## CdFe2Te4 in Pc
r2SCAN meta-GGA results
largest atomic moment: 3.43 μB
magnetisation: 0.00 T
lead of parallel spins over the best other order: -398 meV per magnetic atom